CsBeBr₃ (No. 160) | r2SCAN+D3(BJ)-ATM | calculated widest gap in the density of states around EF: 4.863 eV | calculated HOMO-LUMO gap: 4.863 eV
MnSnIn4S8 (R3m) | r2SCAN (remark: not the ground state) | near-Fermi-level density of states (DOS, window half-width ≈ 0.4 eV): 0.128 states/eV per atom | spin polarization around the Fermi energy: 20.22 % | highest spin moment of any atom: 4.278 μB
Mg₄RhCu₃ (No. 123), Au-for-Rh substitution (AuRh), site fraction 1/4 | PET-OMat-S (machine-learned potential) | substitutional energy: -0.15 eV
Mg₄CdHgZn₂Se₈ (No. 6) | MACE-MPA-0 (machine-learned potential) | formation energy: -0.90 eV/atom
Mg₃Cd₃Se₂Te₄ (No. 156), Na-for-Mg substitution (NaMg) (site 2 of 3), site fraction 1/9 | PBEsol | substitutional energy: 1.48 eV
HfZrCN (No. 156), O-for-N substitution (ON) (site 1 of 3), site fraction 1/9 | HSE06 | near-Fermi-level density of states (DOS, window half-width ≈ 0.4 eV): 0.195 states/eV per atom
magnesium boron nitride (No. 123), Sn-for-B substitution (SnB), site fraction 1/4 | HSE06 (remark: doubtful: it includes the strain energy of another functional's geometry) | substitutional energy: 6.54 eV
Mg₃Zn₂In (110) surface (No. 123), 4.6 Å thick film | HSE06 | workfunction: 3.94 eV